Simulation summary

With PBEsol, we obtain for a tetragonal rutile SnO₂(101) slab (10.7 Å thick film) a surface energy γ of 1.6 J/m2.
Calculations on a NbP₂(010) slab in C2/m, no. 12 (9.7 Å thick film) with PBEsol yield a surface energy γ of 2.1 J/m2.
Calculations on the (100) surface of HoCu2Si2 in I4/mmm (7.8 Å film) with MACE-MPA-0 (machine-learned potential) yield a surface energy γ of 1.6 J/m2.
Calculations on an In₃AlN₃P(112̄0) slab in P3m1, no. 156 (3.5 Å thick film) with vdW-DF2 (remark: doubtful: it includes the strain energy of another functional's geometry) yield a surface energy γ of 0.5 J/m2.
With MACE-MPA-0 (machine-learned potential), we obtain for a Hf₄CN(010) slab in Cmmm, no. 65 (15.1 Å thick film) a surface energy γ of 2.0 J/m2.
Calculations on a MnSbS₂Cl(010) slab in Pnma, no. 62 (3.8 Å thick film) with PBEsol (remark: not the ground state) yield a surface energy γ of 0.3 J/m2.
Calculations on a GaAl₄P₄As(010) slab in Cm, no. 8 (5.8 Å thick film) with r2SCAN+D4 (remark: doubtful: it includes the strain energy of another functional's geometry) yield a surface energy γ of 1.1 J/m2.
Calculations on the (11-20) surface of LuTeH in P-6m2 (3.9 Å film) with SCAN+rVV10 (remark: doubtful: it includes the strain energy of another functional's geometry) yield a surface energy γ of 0.6 J/m2.
With SevenNet-0 (machine-learned potential), we obtain for a Cs₂PtF₄Cl₂(100) slab in I4/mmm, no. 139 (10.4 Å thick film) a surface energy γ of 0.1 J/m2.
Calculations on a PtAu₃(100) slab in I4/mmm, no. 139 (4.1 Å thick film) with HSE06 (remark: doubtful: it includes the strain energy of another functional's geometry) yield a surface energy γ of 1.3 J/m2.
With LDA, we obtain for an Y₃Sc₇(010) slab in C2/m, no. 12 (9.4 Å thick film) (remark: doubtful: it includes the strain energy of another functional's geometry) a surface energy γ of 1.2 J/m2.
Calculations on a Pb₃Sn₂S₂Se₃(112̄0) slab in R3m, no. 160 (6.3 Å thick film) with r2SCAN (remark: doubtful: the cells may differ in a second way, such as a distortion that only some of them made, so their differences needn't come from the stated change) yield a surface energy γ of 0.4 J/m2.
With LDA, we obtain for a ScGa₂AlO₆(001) slab in C2/c, no. 15 (5.2 Å thick film) (remark: doubtful: it includes the strain energy of another functional's geometry) a surface energy γ of 1.4 J/m2.
Calculations on the (11-20) surface of MoCo3Si5 in P3m1 (3.8 Å film) with HSE06 (remark: doubtful: it includes the strain energy of another functional's geometry) yield a surface energy γ of 2.2 J/m2.
With r2SCAN, we obtain for the (100) surface of YWN3 in Ama2 (3.7 Å film) a surface energy γ of 1.3 J/m2.
With PBEsol, we obtain for a Sr₃Zn₂Sn₄(010) slab in C2/m, no. 12 (9.3 Å thick film) a surface energy γ of 0.7 J/m2.
Calculations on a Mo₂GaC MAX phase(101̄0) slab in P6₃/mmc, no. 194 (7.9 Å thick film) with PBEsol yield a surface energy γ of 2.8 J/m2.
Calculations on the (11-20) surface of MnFe2Ni in R-3m (6.1 Å film) with r2SCAN (remark: doubtful) yield a surface energy γ of 2.1 J/m2.
With HSE06, we obtain for a KInTe₂(100) slab in I4/mcm, no. 140 (8.6 Å thick film) a surface energy γ of 0.1 J/m2.
Calculations on a Heusler TiNi₂Sn(110) slab (6.4 Å thick film) with WC (remark: doubtful: it includes the strain energy of another functional's geometry) yield a surface energy γ of 1.9 J/m2.
With PBEsol, we obtain for a BaCuAs(110) slab in I4₁md, no. 109 (7.8 Å thick film) a surface energy γ of 0.7 J/m2.
Calculations on a ScCr₂Te₄(001) slab in C2/m, no. 12 (18.4 Å thick film) with r2SCAN (remark: doubtful: it includes the strain energy of another functional's geometry) yield a surface energy γ of 0.8 J/m2.
With optB86b-vdW, we obtain for a NbNi₄Al₅(101) slab in P4/mmm, no. 123 (8.4 Å thick film) (remark: doubtful: it includes the strain energy of another functional's geometry) a surface energy γ of 2.5 J/m2.
With PBEsol, we obtain for a Sr₂HgGe(110) slab in Fm3̄m, no. 225 (10.9 Å thick film) a surface energy γ of 0.6 J/m2.
Calculations on a Rh₂AgGa₂(100) slab in P4/mbm, no. 127 (10.6 Å thick film) with r2SCAN yield a surface energy γ of 1.8 J/m2.
Calculations on a MgPb₄Se₅(100) slab in C2/m, no. 12 (18.3 Å thick film) with r2SCAN+SOC (remark: doubtful: it includes the strain energy of another functional's geometry) yield a surface energy γ of 0.3 J/m2.
With SCAN+rVV10, we obtain for an Au₄Al₃(110) slab in I4/mmm, no. 139 (7.3 Å thick film) (remark: doubtful: it includes the strain energy of another functional's geometry) a surface energy γ of 1.0 J/m2.
Calculations on a Ni3Ti-type ZrPt₃(0001) slab (20.8 Å thick film) with r2SCAN+D3(BJ)+SOC (remark: doubtful: it includes the strain energy of another functional's geometry) yield a surface energy γ of 2.5 J/m2.
With r2SCAN, we obtain for a L21 HfPd₂Al(110) slab (6.7 Å thick film) a surface energy γ of 1.6 J/m2.
With PBEsol, we obtain for a Mg₂HgZnS₄(100) slab in I4̄2m, no. 121 (5.7 Å thick film) a surface energy γ of 0.9 J/m2.
With r2SCAN, we obtain for the (100) surface of Sr2NbO4 in I4/mmm (6.0 Å film) a surface energy γ of 1.1 J/m2.
Calculations on the (101) surface of Ti4GeSi in P4/mcc (9.6 Å film) with MACE-MPA-0 (machine-learned potential) yield a surface energy γ of 1.8 J/m2.